First-principles data

1. cubic Ni21Ga2B6 in Fm-3m, no. 225: r2SCAN meta-GGA mass per unit volume 8.56 g cm⁻³, E_compound − E_competing phases -9 meV/atom, atomization energy per atom 5.13 eV atom⁻¹, electronic density of states at the Fermi level N(E_F) 0.53 per eV per atom
2. tetragonal LaSnI in P4/nmm, no. 129: r²SCAN+rVV10 mass per unit volume 6.61 g cm⁻³, atomization energy per atom 4.31 eV atom⁻¹, electronic density of states at the Fermi level N(E_F) 0.217 per eV per atom
3. monoclinic Li2Mn2Tl13O3 in C2/m, no. 12: r2SCAN meta-GGA mass per unit volume 10.32 g cm⁻³, E_compound − E_competing phases 95 meV/atom, atomization energy per atom 2.85 eV atom⁻¹, electronic density of states at the Fermi level N(E_F) 0.39 per eV per atom
4. orthorhombic ScVRe in Imma, no. 74: DFT (PBE) mass per unit volume 9.25 g cm⁻³, E_compound − E_competing phases 33 meV/atom, atomization energy per atom 5.98 eV atom⁻¹, electronic density of states at the Fermi level N(E_F) 1.45 per eV per atom
5. orthorhombic RbTlMgF6 in Imma, no. 74, nonmagnetic calculation: r2SCAN meta-GGA mass per unit volume 4.59 g cm⁻³, atomization energy per atom 3.94 eV atom⁻¹
6. WSeBr in F-43m: r²SCAN+D4 mass per unit volume 8.62 g cm⁻³, E_compound − E_competing phases 66 meV/atom
7. cubic NaSrIrH6 in F-43m, no. 216: r2SCAN meta-GGA mass per unit volume 4.97 g cm⁻³, E_compound − E_competing phases -50 meV/atom, atomization energy per atom 3.32 eV atom⁻¹
8. trigonal Cs4ZnSbCl3 in P3m1, no. 156: r²SCAN+rVV10 mass per unit volume 3.93 g cm⁻³, E_compound − E_competing phases 36 meV/atom, atomization energy per atom 2.97 eV atom⁻¹
9. orthorhombic Ca2FeO4 in Pnma, no. 62: r²SCAN+U mass per unit volume 3.28 g cm⁻³, E_compound − E_competing phases 77 meV/atom
10. cubic FeBe3 in Pm-3m, no. 221: DFT (PBE) mass per unit volume 4.03 g cm⁻³, E_compound − E_competing phases 3 meV/atom, atomization energy per atom 4.23 eV atom⁻¹, electronic density of states at the Fermi level N(E_F) 0.28 per eV per atom
11. orthorhombic LaTiF7 in Pmmn, no. 59: r²SCAN+rVV10 mass per unit volume 4.69 g cm⁻³, E_compound − E_competing phases 29 meV/atom, atomization energy per atom 5.74 eV atom⁻¹
12. orthorhombic Mn5CoGa2 in Pmm2, no. 25: r2SCAN meta-GGA mass per unit volume 7.13 g cm⁻³, atomization energy per atom 3.49 eV atom⁻¹, electronic density of states at the Fermi level N(E_F) 0.61 per eV per atom
13. rhombohedral LaO in R-3m, no. 166: DFT (PBE) mass per unit volume 5.16 g cm⁻³, E_compound − E_competing phases 130 meV/atom, atomization energy per atom 6.40 eV atom⁻¹, electronic density of states at the Fermi level N(E_F) 0.74 per eV per atom
14. cubic AgCu6O8 in Fm-3m, no. 225: r2SCAN meta-GGA mass per unit volume 5.38 g cm⁻³, atomization energy per atom 3.83 eV atom⁻¹, electronic density of states at the Fermi level N(E_F) 0.474 per eV per atom
15. tetragonal SiO2 in I4/mcm, no. 140: r²SCAN+rVV10 mass per unit volume 2.70 g cm⁻³, E_compound − E_competing phases 445 meV/atom, atomization energy per atom 6.12 eV atom⁻¹; vs experiment: SiO2 (amorphous, fused quartz glass): density = 2.2 g/cm³ (293 K); SiO2 (amorphous, silica glass): cohesive energy = 6.42 eV per atom (mean atomisation enthalpy)
16. PbSb2O6-type MnSb2O6: r2SCAN meta-GGA mass per unit volume 5.99 g cm⁻³, E_compound − E_competing phases 37 meV/atom, atomization energy per atom 4.47 eV atom⁻¹
17. YHgTl in P-3m1: r2SCAN meta-GGA mass per unit volume 10.61 g cm⁻³, E_compound − E_competing phases 5 meV/atom, atomization energy per atom 2.65 eV atom⁻¹, electronic density of states at the Fermi level N(E_F) 0.17 per eV per atom
18. tetragonal NaMn2Ge2 in I4/mmm, no. 139: r2SCAN meta-GGA mass per unit volume 4.91 g cm⁻³, E_compound − E_competing phases 25 meV/atom, atomization energy per atom 3.23 eV atom⁻¹, electronic density of states at the Fermi level N(E_F) 0.43 per eV per atom
19. cubic CeEuPt2 in Fm-3m, no. 225: DFT (PBE) mass per unit volume 12.32 g cm⁻³, E_compound − E_competing phases 70 meV/atom, atomization energy per atom 5.30 eV atom⁻¹, electronic density of states at the Fermi level N(E_F) 2.73 per eV per atom
20. hexagonal ErPdIn in P-62m, no. 189: DFT (PBE) mass per unit volume 9.91 g cm⁻³, E_compound − E_competing phases -36 meV/atom, electronic density of states at the Fermi level N(E_F) 0.79 per eV per atom
21. tetragonal MgCuAs in P4/nmm, no. 129: r2SCAN meta-GGA mass per unit volume 5.15 g cm⁻³, atomization energy per atom 3.14 eV atom⁻¹, electronic density of states at the Fermi level N(E_F) 0.464 per eV per atom
22. monoclinic Ba2Bi2O2Se3 in C2/m, no. 12: DFT (PBE) mass per unit volume 6.45 g cm⁻³, E_compound − E_competing phases -73 meV/atom, atomization energy per atom 4.08 eV atom⁻¹
23. tetragonal CsMn2CuSb2 in I4mm, no. 107: r²SCAN+rVV10 mass per unit volume 5.83 g cm⁻³, atomization energy per atom 3.18 eV atom⁻¹, electronic density of states at the Fermi level N(E_F) 0.311 per eV per atom
24. tetragonal LaCrOTe in P4/nmm, no. 129: r2SCAN meta-GGA mass per unit volume 6.46 g cm⁻³, atomization energy per atom 5.21 eV atom⁻¹
25. tetragonal Ba2Co2O5 in I4/mmm, no. 139: r2SCAN meta-GGA mass per unit volume 6.31 g cm⁻³, atomization energy per atom 5.02 eV atom⁻¹, electronic density of states at the Fermi level N(E_F) 0.30 per eV per atom
26. rhombohedral AlAcF6 in R-3m, no. 166: r²SCAN+rVV10 mass per unit volume 6.32 g cm⁻³, E_compound − E_competing phases -6 meV/atom, atomization energy per atom 5.89 eV atom⁻¹
27. CaMnCl6 in R3: r²SCAN+U mass per unit volume 2.37 g cm⁻³, E_compound − E_competing phases 33 meV/atom
28. rhombohedral NaEuS2 in R-3m, no. 166: r2SCAN meta-GGA mass per unit volume 4.17 g cm⁻³, E_compound − E_competing phases 38 meV/atom, atomization energy per atom 4.09 eV atom⁻¹, electronic density of states at the Fermi level N(E_F) 0.63 per eV per atom
29. tetragonal Zr5IrC3 in P4/mmm, no. 123: r2SCAN meta-GGA mass per unit volume 8.18 g cm⁻³, E_compound − E_competing phases 45 meV/atom, atomization energy per atom 7.38 eV atom⁻¹, electronic density of states at the Fermi level N(E_F) 0.46 per eV per atom
30. tetragonal HfTaSe in P4/nmm, no. 129: r2SCAN meta-GGA mass per unit volume 11.80 g cm⁻³, E_compound − E_competing phases 29 meV/atom, atomization energy per atom 6.48 eV atom⁻¹, electronic density of states at the Fermi level N(E_F) 0.68 per eV per atom
31. monoclinic MgMnHF3 in Cc, no. 9: r²SCAN+U mass per unit volume 3.32 g cm⁻³
32. Ba2CoFeO6 in P-3m1: r²SCAN+U mass per unit volume 6.05 g cm⁻³, E_compound − E_competing phases 0 meV/atom